Calculated properties

r2SCAN with HSE06 band edges predicts that substitutional Cu on the Zr site in triclinic hafnium zirconate [No. 2] (an ordered alloy) (remark: this method missed its lab check on levels) has an E_ZPL (electron capture, initial charge -1) of 3.49 eV, a relaxation energy E_rel (electron capture, initial charge -1) of 0.99 eV, a mean phonon energy of the q → q − 1 electron-capture transition with q = -1 of 49 meV, a classical electron capture barrier for charge state -1 of 1.57 eV and a luminescence band width at 300 K for capture of an electron by the defect with charge -1 of 0.60 eV.

HSE06 predicts that Ba on C's site in 3C-SiC [F-43m] has an E_ZPL (electron capture, initial charge +3) of 1.14 eV, a relaxation energy E_rel (electron capture, initial charge +3) of 0.19 eV, a mean phonon energy of the q → q − 1 electron-capture transition with q = +3 of 81 meV, a Huang–Rhys factor (lower bound) for electron capture in the +3 charge state of 2.3, a classical electron capture barrier for charge state +3 of 1.19 eV and a vertical emission energy for radiative electron capture by the +3 state of 0.95 eV.

HSE06 predicts that Pd on Zr's site in ZrO2 [Pca21] has an E_ZPL (electron capture, initial charge -1) of 2.85 eV, a relaxation energy E_rel (electron capture, initial charge -1) of 1.18 eV, a mean phonon energy of the q → q − 1 electron-capture transition with q = -1 of 60 meV, a Huang–Rhys factor (lower bound) for electron capture in the -1 charge state of 19.7, a classical electron capture barrier for charge state -1 of 0.58 eV and a vertical emission energy for radiative electron capture by the -1 state of 1.66 eV.

DD-RSH-CAM gives a F interstitial in alpha-quartz germanium oxide (remark: a lower state may be missing; this method missed its lab check on levels) an E_ZPL (electron capture, initial charge 0) of 4.64 eV, a relaxation energy E_rel (electron capture, initial charge 0) of 2.38 eV, a vertical emission energy for radiative electron capture by the 0 state of 2.26 eV and a luminescence band width at 300 K for capture of an electron by the defect with charge 0 of 0.98 eV.

DD-RSH-CAM predicts that substitutional B on the As site in zincblende aluminium arsenide has an E_ZPL (electron capture, initial charge -1) of 1.32 eV, a relaxation energy E_rel (electron capture, initial charge -1) of 0.31 eV, a mean phonon energy of the q → q − 1 electron-capture transition with q = -1 of 45 meV, a Huang–Rhys factor (lower bound) for electron capture in the -1 charge state of 6.9, a classical electron capture barrier for charge state -1 of 0.81 eV and a vertical emission energy for radiative electron capture by the -1 state of 1.00 eV.

DD-RSH-CAM predicts that interstitial Al in anatase TiO2 [I41/amd] (remark: a lower state may be missing; this method missed its lab check on levels) has a zero-phonon line energy E_ZPL for capture of a hole by the defect with charge +2 of 4.46 eV, a relaxation energy E_rel (hole capture, initial charge +2) of 1.09 eV, a mean phonon energy Eph for capture of a hole by the +2 charge state of 93 meV, a Huang–Rhys factor (lower bound) for hole capture in the +2 charge state of 11.7, a classical barrier height Eb for nonradiative h⁺ capture at q = +2 of 2.62 eV and a vertical emission energy for radiative hole capture by the +2 state of 3.38 eV.

HSE06 predicts that substitutional C on the Sb site in orthorhombic antimony(III) selenide (on the 4c site with 5 Se neighbours at a mean 2.84 Å) (remark: not checked against measurements) has a zero-phonon line energy E_ZPL for capture of a hole by the defect with charge -1 of 1.29 eV.

DD-RSH-CAM gives substitutional C on the S site in 3R-molybdenum(IV) sulfide [No. 160] (on the 3a site with 3 Mo neighbours at a mean 2.40 Å) an E_ZPL (electron capture, initial charge 0) of 0.69 eV, a relaxation energy E_rel (electron capture, initial charge 0) of 0.18 eV, a mean phonon energy of the q → q − 1 electron-capture transition with q = 0 of 52 meV, a Huang–Rhys factor (lower bound) for electron capture in the 0 charge state of 3.4, a classical electron capture barrier for charge state 0 of 0.37 eV and a vertical emission energy for radiative electron capture by the 0 state of 0.51 eV.

r2SCAN with HSE06 band edges gives substitutional Ce on the Si site in low quartz (silicon dioxide) (remark: not checked against measurements) a zero-phonon line energy E_ZPL for capture of a hole by the defect with charge -1 of 5.15 eV, a relaxation energy E_rel (hole capture, initial charge -1) of 1.08 eV, a mean phonon energy Eph for capture of a hole by the -1 charge state of 89 meV, a Huang–Rhys factor (lower bound) for hole capture in the -1 charge state of 12.1, a classical barrier height Eb for nonradiative h⁺ capture at q = -1 of 3.81 eV and a spectral width of the emission at T = 300 K (h⁺ capture, initial q = -1) of 0.76 eV.

r2SCAN with HSE06 band edges + a polaron self-interaction correction gives substitutional La on the Hf site in baddeleyite-type hafnium dioxide (remark: a charge may not be stable; this method missed its lab check on levels) an E_ZPL (electron capture, initial charge 0) of 4.89 eV, a relaxation energy E_rel (electron capture, initial charge 0) of 1.23 eV, a mean phonon energy of the q → q − 1 electron-capture transition with q = 0 of 54 meV, a Huang–Rhys factor (lower bound) for electron capture in the 0 charge state of 22.7, a classical electron capture barrier for charge state 0 of 2.71 eV and a luminescence band width at 300 K for capture of an electron by the defect with charge 0 of 0.69 eV.

r2SCAN with HSE06 band edges gives substitutional As on the Ga site in beta-gallia [No. 12] (on the 4i site with 6 O neighbours at a mean 2.00 Å) a zero-phonon line energy E_ZPL for capture of a hole by the defect with charge 0 of 2.70 eV, a relaxation energy E_rel (hole capture, initial charge 0) of 1.08 eV, a mean phonon energy Eph for capture of a hole by the 0 charge state of 66 meV, a Huang–Rhys factor (lower bound) for hole capture in the 0 charge state of 16.2, a classical barrier height Eb for nonradiative h⁺ capture at q = 0 of 0.61 eV and a spectral width of the emission at T = 300 K (h⁺ capture, initial q = 0) of 0.68 eV.

DD-RSH-CAM gives substitutional Cl on the P site in zincblende boron monophosphide [No. 216] an E_ZPL (electron capture, initial charge +2) of 1.22 eV.

r2SCAN with HSE06 band edges gives C on N's site in Si2ON2 [Cmc21] (remark: this method missed its lab check on levels) an E_ZPL (electron capture, initial charge 0) of 3.82 eV, a relaxation energy E_rel (electron capture, initial charge 0) of 0.96 eV, a mean phonon energy of the q → q − 1 electron-capture transition with q = 0 of 99 meV, a Huang–Rhys factor (lower bound) for electron capture in the 0 charge state of 9.7, a classical electron capture barrier for charge state 0 of 2.14 eV and a luminescence band width at 300 K for capture of an electron by the defect with charge 0 of 0.74 eV.

HSE06 predicts that substitutional Hf on the W site in 2H-tungsten disulphide has an E_ZPL (electron capture, initial charge -1) of 0.82 eV, a relaxation energy E_rel (electron capture, initial charge -1) of 0.02 eV, a vertical emission energy for radiative electron capture by the -1 state of 0.80 eV and a luminescence band width at 300 K for capture of an electron by the defect with charge -1 of 0.08 eV.

HSE06 predicts that Mo on Ga's site in zinc-blende GaSb [F-43m] (remark: an unsure finite-size correction) has an E_ZPL (electron capture, initial charge +1) of 0.63 eV, a relaxation energy E_rel (electron capture, initial charge +1) of 0.16 eV, a mean phonon energy of the q → q − 1 electron-capture transition with q = +1 of 15 meV, a Huang–Rhys factor (lower bound) for electron capture in the +1 charge state of 10.6, a classical electron capture barrier for charge state +1 of 0.36 eV and a vertical emission energy for radiative electron capture by the +1 state of 0.48 eV.

r2SCAN with HSE06 band edges gives I on Ge's site in GeSi3 [P-4m2] (an ordered alloy) (remark: a charge may not be stable; this method missed its lab check on levels) an E_ZPL (electron capture, initial charge +2) of 0.66 eV, a relaxation energy E_rel (electron capture, initial charge +2) of 0.05 eV and a luminescence band width at 300 K for capture of an electron by the defect with charge +2 of 0.12 eV.

DD-RSH-CAM gives interstitial Na in C [Fd-3m] (remark: the carriers may be the host's own; a lower state may be missing; this method missed its lab check on levels) a zero-phonon line energy E_ZPL for capture of a hole by the defect with charge 0 of 4.09 eV, a relaxation energy E_rel (hole capture, initial charge 0) of 1.29 eV, a mean phonon energy Eph for capture of a hole by the 0 charge state of 59 meV, a Huang–Rhys factor (lower bound) for hole capture in the 0 charge state of 21.7, a classical barrier height Eb for nonradiative h⁺ capture at q = 0 of 1.53 eV and a vertical emission energy for radiative hole capture by the 0 state of 2.81 eV.

HSE06 gives Zr on Mg's site in MgZn7Se8 [F-43m] (an ordered alloy) a zero-phonon line energy E_ZPL for capture of a hole by the defect with charge +1 of 1.43 eV, a relaxation energy E_rel (hole capture, initial charge +1) of 0.29 eV, a mean phonon energy Eph for capture of a hole by the +1 charge state of 25 meV, a Huang–Rhys factor (lower bound) for hole capture in the +1 charge state of 11.5, a classical barrier height Eb for nonradiative h⁺ capture at q = +1 of 1.13 eV and a vertical emission energy for radiative hole capture by the +1 state of 1.14 eV.

DD-RSH-CAM gives Sr on Ga's site in ZnInGaO4 [R3m] (remark: a lower state may be missing; this method missed its lab check on levels) an E_ZPL (electron capture, initial charge 0) of 2.41 eV, a relaxation energy E_rel (electron capture, initial charge 0) of 1.25 eV, a mean phonon energy of the q → q − 1 electron-capture transition with q = 0 of 43 meV, a Huang–Rhys factor (lower bound) for electron capture in the 0 charge state of 28.7, a classical electron capture barrier for charge state 0 of 0.27 eV and a vertical emission energy for radiative electron capture by the 0 state of 1.17 eV.

r2SCAN with HSE06 band edges gives interstitial Fe in alpha-Si3N4 [P31c] (remark: a lower state may be missing) an E_ZPL (electron capture, initial charge +2) of 4.33 eV, a relaxation energy E_rel (electron capture, initial charge +2) of 0.64 eV, a mean phonon energy of the q → q − 1 electron-capture transition with q = +2 of 76 meV, a classical electron capture barrier for charge state +2 of 5.28 eV and a luminescence band width at 300 K for capture of an electron by the defect with charge +2 of 0.55 eV.

DD-RSH-CAM predicts that Na on Y's site in cubic Y2O3 [Ia-3] (on the 8a site with 6 O neighbours at a mean 2.28 Å) has an E_ZPL (electron capture, initial charge -1) of 4.62 eV, a relaxation energy E_rel (electron capture, initial charge -1) of 1.46 eV, a mean phonon energy of the q → q − 1 electron-capture transition with q = -1 of 48 meV, a Huang–Rhys factor (lower bound) for electron capture in the -1 charge state of 30.4, a classical electron capture barrier for charge state -1 of 1.71 eV and a vertical emission energy for radiative electron capture by the -1 state of 3.16 eV.

HSE06 gives substitutional As on the Ba site in tetragonal barium titanium oxide (remark: the perfect host is probably unstable at 0 K) an E_ZPL (electron capture, initial charge +2) of 2.68 eV, a relaxation energy E_rel (electron capture, initial charge +2) of 1.62 eV, a mean phonon energy of the q → q − 1 electron-capture transition with q = +2 of 63 meV, a classical electron capture barrier for charge state +2 of 0.17 eV, a vertical emission energy for radiative electron capture by the +2 state of 1.06 eV and a luminescence band width at 300 K for capture of an electron by the defect with charge +2 of 0.82 eV.

DD-RSH-CAM predicts that substitutional Ta on the Ge site in rhombohedral germanium monotelluride (remark: this method missed its lab check on levels) has an E_ZPL (electron capture, initial charge +1) of 0.36 eV, a relaxation energy E_rel (electron capture, initial charge +1) of 0.07 eV, a vertical emission energy for radiative electron capture by the +1 state of 0.29 eV and a luminescence band width at 300 K for capture of an electron by the defect with charge +1 of 0.14 eV.

HSE06 gives a Cr substitutional in diamond-cubic germanium [No. 227] (remark: an unsure finite-size correction; this method missed its lab check on levels) an E_ZPL (electron capture, initial charge 0) of 0.50 eV.